Calculated properties

| formula | symmetry | system | functional | result | experiment |
|---|---|---|---|---|---|
| In5 Zn2 Zr4 | P2/m | - | PBEsol | density of states within about 0.4 eV of the Fermi level 0.481 states/eV per atom; shear modulus (Hill average) 58.36 GPa; Young's modulus (Hill average) 146.7 GPa; Poisson's ratio (Hill average) 0.257; longitudinal speed of sound in a polycrystal 4.731 km/s; transverse speed of sound in a polycrystal 2.706 km/s | - |
| Ir7 Zr1 | Fm-3m | - | mBEEF | density of states within about 0.4 eV of the Fermi level 0.721 states/eV per atom | - |
| Ni1 Rh2 Zn3 | P-3m1 | - | optPBE-vdW | density of states within about 0.4 eV of the Fermi level 0.542 states/eV per atom | - |
| YScSe2 | P4/mmm | neutral Sc-on-Se antisite (next to 4 Sc and 2 Y), 32-atom cell | r2SCAN+D3(BJ)-ATM+SOC | density of states within about 0.4 eV of the Fermi level 0.592 states/eV per atom | - |
| In2 Ni6 Sb1 Sn1 | P-6m2 | - | r2SCAN | density of states within about 0.4 eV of the Fermi level 0.605 states/eV per atom | - |
| Mo1 Te8 Ti1 W2 | P-6m2 | - | PBEsol | density of states within about 0.4 eV of the Fermi level 0.292 states/eV per atom | - |
| C2 In1 Zn1 Zr4 | P-6m2 | - | HSE06 | density of states within about 0.4 eV of the Fermi level 0.425 states/eV per atom | - |
| Ag1 In3 La3 Rh2 | P31m | neutral V_La defect, 27-atom host supercell | HSEsol | density of states within about 0.4 eV of the Fermi level 0.521 states/eV per atom | - |
| Cu1 P1 Zr2 | Amm2 | Mn_Cu defect, site fraction 1/7 | r2SCAN | density of states within about 0.4 eV of the Fermi level 0.609 states/eV per atom | - |
| As1 N1 Ti2 | P63/mmc | neutral V_Ti defect, 32-atom host supercell | r2SCAN+SOC | density of states within about 0.4 eV of the Fermi level 0.436 states/eV per atom | - |
| Ag1 Cu3 Zn4 | P4/mmm | neutral Zn_Cu defect (site 3 of 3), 32-atom host supercell | PBEsol | density of states within about 0.4 eV of the Fermi level 0.254 states/eV per atom | - |
| PuSb | Fm-3m | - | HSE12s | density of states within about 0.4 eV of the Fermi level 1.530 states/eV per atom; spin polarisation near the Fermi level 83.19 %; largest spin moment on one atom 5.051 μB | ordered moment = 0.63 μB (for Pu) |